DFT results

- C<sub>18</sub>H<sub>13</sub>BrS (No. 2): r2SCAN+rVV10 volume 10.2 Å³ per atom